Q: What does DD-r²SCANH with spin-orbit coupling give for ordered AgCd<sub>0.5</sub>Zn<sub>1.5</sub>GaS<sub>4</sub> (P1)?
A: The smallest vertical gap relative to the band gap E<sub>g</sub>, both from DD-r2SCANH is 0.00 eV.

Q: What does r²SCAN+rVV10 give for the (10-10) surface of LaGaBi<sub>2</sub> (P6/mmm)?
A: The γ<sub>surf</sub> is 1.0 J/m^2.

Q: What does DFT-r2SCAN give for the (001) surface of FeRu (Pm-3m)?
A: The electron work function is 4.2 eV.

Task: estimate the r²SCANh result for ScGa<sub>24</sub>Al<sub>7</sub>N<sub>32</sub> (P1).
Answer: computed E<sub>gap</sub> 3.7 eV

Task: estimate the PET-MAD, by classical dynamics at 300 K result for Sc<sub>8</sub>ZrN<sub>6</sub> (R-3) (temperature: 1600).
Answer: linear thermal expansivity at 300 K by molecular dynamics using a universal machine-learned force field 9.5 ppm/K

Q: What does QSGW give for AgZn<sub>3</sub>GaS<sub>5</sub> (P1)?
A: The computed E<sub>gap</sub> is 3.7 eV.

Q: What does DD-r²SCANH with spin-orbit coupling give for Bi<sub>2</sub>O<sub>2</sub>Se (I4/mmm)?
A: The computed E<sub>gap</sub> is 1.0 eV.

Q: What does DFT-r2SCAN give for BaAg<sub>2</sub>GeS<sub>4</sub> (I-42m)?
A: The density ρ is 4.85 g/cm^3, the energy relative to the most stable decomposition products is -33 meV per atom and the crystal binding energy relative to isolated atoms is 3.87 eV/atom.
Measurements on BaAg2GeS4 (I-42m) find a density of 4.93 g/cm³ (tetragonal, calculated from X-ray cell).

Task: estimate the DFT-HSE06 result for Mg<sub>2</sub>TeI<sub>2</sub> (R-3m).
Answer: computed E<sub>gap</sub> 2.3 eV

Q: What does DFT-r2SCAN give for Zr<sub>2</sub>CBr<sub>2</sub> MXene?
A: The magnetic moment is 0.0 μB/atom.

Task: estimate the DFT-r2SCAN result for SrAgSn (Pnma).
Answer: density ρ 6.40 g/cm^3, energy relative to the most stable decomposition products 33 meV per atom, crystal binding energy relative to isolated atoms 3.19 eV/atom and density of states at the Fermi energy 0.54 per eV per atom

Q: What does DFT-r2SCAN give for V<sub>N</sub><sup>0</sup> in ordered Zr<sub>0.25</sub>Ti<sub>0.75</sub>N (R-3m)?
A: The vacancy-induced change in total magnetic moment is 0.00 μ_B.

Task: estimate the r²SCAN+rVV10 result for LuYO<sub>2</sub>(O<sub>2</sub>) (P3m1).
Answer: magnetic moment 0.0 μB/atom

Q: What does DFT-r2SCAN give for the (102) surface of La<sub>3</sub>PtSn (Pnma)?
A: The electron work function is 3.1 eV.

Task: estimate the r²SCAN+U+rVV10 result for NiAl<sub>2</sub>S<sub>4</sub> (P-3m1).
Answer: density ρ 2.93 g/cm^3

Q: What does DFT-r2SCAN give for YMg<sub>4</sub>Ga<sub>2</sub> (P4<sub>2</sub>/mnm)?
A: The B<sub>0</sub> is 54 GPa.

Q: What does r²SCAN, against HSE06's band edges give for Tl<sub>Zn</sub> in ZnH<sub>2</sub>C<sub>4</sub>O<sub>4</sub> (C2/c)?
A: The donor level below the CBM is 2.12 eV, the E<sub>A</sub> − E<sub>V</sub> is 2.88 eV, the deepest defect level measured from the nearest band edge is 2.12 eV, the defect luminescence band maximum is 1.57 eV and the classical capture barrier is 0.62 eV.

Task: estimate the r²SCAN+rVV10 result for Ti<sub>2</sub>NbSi<sub>2</sub> (P4/mbm).
Answer: modulus of rigidity 113 GPa and modulus of elasticity 277 GPa

Q: What does DFT-HSE06 give for CuGa<sub>5</sub>Te<sub>8</sub> (P-42m)?
A: The computed E<sub>gap</sub> is 1.0 eV.

Q: What does DFT-r2SCAN give for Zr7SnV16O56 (R-3)?
A: The heat of formation is -2.8 eV/atom.

Q: What does DFT-r2SCAN give for the (001) surface of Zr<sub>3</sub>GeSi (Cmmm)?
A: The r2SCAN E<sub>ads</sub>(H<sub>2</sub>O, molecular) is -0.97 eV.

Task: estimate the DFT-r2SCAN result for the (111) surface of Rh<sub>13</sub>Cu<sub>3</sub> (Amm2).
Answer: ΔE_CO* (r2SCAN) -2.391 eV

Q: What does r²SCAN+rVV10 give for the (101) surface of BiScO4 (P2/c) (remark: about 1.3 eV less on a face of like energy)?
A: The electron affinity χ from a semilocal functional is 5.52 eV and the semilocal ionisation potential IP = E<sub>vac</sub> − E<sub>V</sub> is 7.09 eV.

Task: estimate the the study of adsorption in HSE06+D4 (starting from r²SCAN's structures) result for the (101) surface of CuIn<sub>5</sub>Te<sub>8</sub> (C2).
Answer: adsorption energy E<sub>ads</sub> of CO calculated using HSE06 with the D4 dispersion correction -0.74 eV